| Formula | Space group | Case | Method | Remark | Result |
|---|---|---|---|---|---|
| trigonal Se<sub>10</sub>Sn<sub>2</sub>TiZr<sub>2</sub> | P3m1 | -1.6% [1-100] uniaxial strain | r2SCAN+D3(BJ) | - | strain energy E<sub>s</sub> 2.326 meV/atom; stress along the uniaxial loading direction (positive for tension) -1.793 GPa |
| In2Al4PSb5 | Cm | -1.2% biaxial strain in the (001) plane | MACE-MPA-0 (machine-learned potential) | - | strain energy E<sub>s</sub> 2.871 meV/atom; mean in-plane stress σ<sub>∥</sub> (positive = tensile) -1.290 GPa |
| Mg3BN3 | P4/mmm | -0.75% biaxial strain in the (100) plane | DFT (LDA) | - | strain energy E<sub>s</sub> 1.296 meV/atom; mean in-plane stress σ<sub>∥</sub> (positive = tensile) -2.571 GPa |
| orthorhombic Co<sub>2</sub>Cu<sub>3</sub>Pd<sub>2</sub> | Imm2 | +2% [100] uniaxial strain | MACE-MPA-0 (machine-learned potential) | - | strain energy E<sub>s</sub> 2.235 meV/atom; stress along the uniaxial loading direction (positive for tension) 2.701 GPa |
| tetragonal Mn<sub>4</sub>Ni<sub>5</sub> | I4/mmm | +3% (001) biaxial strain, out-of-plane dimension fixed | MEAM (force field) | not the ground state | strain energy E<sub>s</sub> 21.14 meV/atom; mean in-plane stress σ<sub>∥</sub> (positive = tensile) 9.004 GPa |
| monoclinic Li<sub>7</sub>Mn<sub>5</sub>O<sub>12</sub> | P2/m | -3% (100) biaxial strain, out-of-plane dimension fixed | MACE-MPA-0 (machine-learned potential) | - | strain energy E<sub>s</sub> 18.24 meV/atom; mean in-plane stress σ<sub>∥</sub> (positive = tensile) -11.34 GPa |
| monoclinic S<sub>5</sub>TaTeZr<sub>2</sub> | Cm | -1% (001) biaxial strain | rVV10 | - | strain energy E<sub>s</sub> 1.906 meV/atom; mean in-plane stress σ<sub>∥</sub> (positive = tensile) -1.310 GPa |
| monoclinic O<sub>7</sub>PbTi<sub>3</sub> | P2<sub>1</sub>/m | -2% [100] uniaxial strain | PET-MAD-S 1.6 (machine-learned potential) | - | strain energy E<sub>s</sub> 2.610 meV/atom; stress along the uniaxial loading direction (positive for tension) -3.460 GPa |
| monoclinic BeCuGaSe<sub>3</sub> | Cc | +0.5% (001) biaxial strain | DFT-r2SCAN | - | strain energy E<sub>s</sub> 0.472 meV/atom; mean in-plane stress σ<sub>∥</sub> (positive = tensile) 0.789 GPa |
| monoclinic Co<sub>2</sub>Fe<sub>5</sub>Ni<sub>5</sub> | C2/m | +2.25% shear deformation between [010] and [001] | EAM (force field) | - | strain energy E<sub>s</sub> 1.794 meV/atom; τ<sub>shear</sub> 2.270 GPa |
| trigonal Cd<sub>2</sub>S<sub>2</sub>TeZn | P3m1 | -0.75% [1-100] uniaxial strain | DFT-r2SCAN | - | strain energy E<sub>s</sub> 0.290 meV/atom; stress along the uniaxial loading direction (positive for tension) -0.357 GPa |
| Mg2Cu3SbO6 | R-3c | -1.6% biaxial strain in the (10-10) plane | MACE-MPA-0+D3(BJ) (machine-learned potential) | - | strain energy E<sub>s</sub> 5.605 meV/atom; mean in-plane stress σ<sub>∥</sub> (positive = tensile) -4.780 GPa |
| GaAl3As2P2 | Pm | -1.5% uniaxial strain along [010] | SevenNet-0+D3(BJ) (machine-learned potential) | - | strain energy E<sub>s</sub> 1.330 meV/atom; stress along the uniaxial loading direction (positive for tension) -1.294 GPa |
| monoclinic N<sub>6</sub>Zn | C2 | -1% (001) biaxial strain | PET-MAD-S 1.6+D3(BJ) (machine-learned potential) | - | strain energy E<sub>s</sub> 0.476 meV/atom; mean in-plane stress σ<sub>∥</sub> (positive = tensile) -0.516 GPa |
| rhombohedral CdO<sub>6</sub>SnZn<sub>3</sub> | R3m | +4.5% shear deformation between [1-100] and [0001] | WC | - | strain energy E<sub>s</sub> 2.545 meV/atom; τ<sub>shear</sub> 1.481 GPa |
| geikielite (MgO<sub>3</sub>Ti) | R-3 | -3% [0001] uniaxial strain | rigid-ion Morse (force field) | - | strain energy E<sub>s</sub> 7.268 meV/atom; stress along the uniaxial loading direction (positive for tension) -7.337 GPa |